Calculated properties

1. Cd7ZnTe8 (space group F-43m), interstitial Fe: r²SCAN+rVV10 change of the cell's net moment with one Fe atom added 2.07 μB
2. Co24Pt5 (space group No. 217), Fe interstitial (Fe_i): r2SCAN meta-GGA change of the cell's net moment with one Fe atom added 3.01 μB
3. MgZn4Te5 (space group No. 156), Fe interstitial (Fe_i): r²SCAN+rVV10 change of the cell's net moment with one Fe atom added 2 μB
4. Ta5Al3C (space group No. 193), Fe interstitial (Fe_i): r2SCAN meta-GGA change of the cell's net moment with one Fe atom added 2.36 μB